DFT results

* CrAs2 (Pnn2): r2SCAN+rVV10 maximum local spin moment 2.669 Bohr magnetons